CsMgCl3 in P63/mmc, no. 194 / DD-r²SCANH with spin-orbit coupling / DD-r2SCANH minimum direct gap minus fundamental gap 0.00 eV
Pb3Bi2Si3O12 in P21, no. 4 / DD-r²SCANH with spin-orbit coupling / DD-r2SCANH minimum direct gap minus fundamental gap 0.22 eV
Na2TiO3 in Cmc21 / DD-r²SCANH / DD-r2SCANH minimum direct gap minus fundamental gap 0.27 eV
SbB2O4F in P31, no. 144 / DD-r²SCANH with spin-orbit coupling / DD-r2SCANH minimum direct gap minus fundamental gap 0.08 eV
KLa2CuS6 in C2/c / DD-r²SCANH with spin-orbit coupling / DD-r2SCANH minimum direct gap minus fundamental gap 0.06 eV
Be2(CO3)F2 in Cmm2, no. 35 / DD-r²SCANH / DD-r2SCANH minimum direct gap minus fundamental gap 0.46 eV
PbPdF4 in I4/mcm, no. 140 / DD-r²SCANH with spin-orbit coupling / DD-r2SCANH minimum direct gap minus fundamental gap 0.50 eV
Li2LuAlO4 in I-42m / DD-r²SCANH with spin-orbit coupling / DD-r2SCANH minimum direct gap minus fundamental gap 0.15 eV
LaTeBr in P4/nmm / DD-r²SCANH with spin-orbit coupling / DD-r2SCANH minimum direct gap minus fundamental gap 0.00 eV
Sr2B2O5 in P-1, no. 2 / DD-r²SCANH with spin-orbit coupling / DD-r2SCANH minimum direct gap minus fundamental gap 0.18 eV
Au4BrCl3 in Pmm2 / DD-r²SCANH with spin-orbit coupling / DD-r2SCANH minimum direct gap minus fundamental gap 0.07 eV
kyawthuite (BiSbO4) / DD-r²SCANH with spin-orbit coupling / DD-r2SCANH minimum direct gap minus fundamental gap 0.20 eV
CuHgPS4 in Pna21, no. 33 / DD-r²SCANH with spin-orbit coupling / DD-r2SCANH minimum direct gap minus fundamental gap 0.04 eV
low-temperature LiGaSi2O6 clinopyroxene / DD-r²SCANH with spin-orbit coupling / DD-r2SCANH minimum direct gap minus fundamental gap 0.00 eV
FrAs4O6Cl in P6/mmm, no. 191 / DD-r²SCANH with spin-orbit coupling / DD-r2SCANH minimum direct gap minus fundamental gap 0.20 eV
Ba2CaTeO6 in Fm-3m, no. 225 / DD-r²SCANH with spin-orbit coupling / DD-r2SCANH minimum direct gap minus fundamental gap 0.00 eV
SrScF5 in C2/c, no. 15 / DD-r²SCANH with spin-orbit coupling / DD-r2SCANH minimum direct gap minus fundamental gap 0.00 eV
hafnon (HfSiO4) / DD-r²SCANH with spin-orbit coupling / DD-r2SCANH minimum direct gap minus fundamental gap 0.41 eV
Sr(OH)2·H2O in Pmc21, no. 26 / DD-r²SCANH with spin-orbit coupling / DD-r2SCANH minimum direct gap minus fundamental gap 0.11 eV
RbScF4 in P4/mbm, no. 127 / DD-r²SCANH with spin-orbit coupling / DD-r2SCANH minimum direct gap minus fundamental gap 0.00 eV
LiBaAs in P-6m2, no. 187 / DD-r²SCANH with spin-orbit coupling / DD-r2SCANH minimum direct gap minus fundamental gap 0.00 eV
ReSeS in F-43m, no. 216 / DD-r²SCANH with spin-orbit coupling / DD-r2SCANH minimum direct gap minus fundamental gap 0.43 eV
Cs3Bi2Cl9 in P-3m1 / DD-r²SCANH with spin-orbit coupling / DD-r2SCANH minimum direct gap minus fundamental gap 0.15 eV
CsKAs2O6 in C2, no. 5 / DD-r²SCANH with spin-orbit coupling / DD-r2SCANH minimum direct gap minus fundamental gap 0.18 eV
delta1-LiZnPO4 / DD-r²SCANH with spin-orbit coupling / DD-r2SCANH minimum direct gap minus fundamental gap 0.00 eV
BaCa2Bi2 in P-3m1, no. 164 / DD-r²SCANH with spin-orbit coupling / DD-r2SCANH minimum direct gap minus fundamental gap 0.29 eV
Bi2O2(SeO3) in Cc, no. 9 / DD-r²SCANH with spin-orbit coupling / DD-r2SCANH minimum direct gap minus fundamental gap 0.13 eV
SiPN3 in C2/m, no. 12 / DD-r²SCANH / DD-r2SCANH minimum direct gap minus fundamental gap 0.64 eV
TlLuF6 in P-6 / DD-r²SCANH with spin-orbit coupling / DD-r2SCANH minimum direct gap minus fundamental gap 0.03 eV
BaSO4 in I41/amd, no. 141 / DD-r²SCANH with spin-orbit coupling / DD-r2SCANH minimum direct gap minus fundamental gap 0.00 eV
AgInSi2As4 in I-4, no. 82 / DD-r²SCANH with spin-orbit coupling / DD-r2SCANH minimum direct gap minus fundamental gap 0.00 eV
BaYCuSe3 in Cmcm / DD-r²SCANH with spin-orbit coupling / DD-r2SCANH minimum direct gap minus fundamental gap 0.28 eV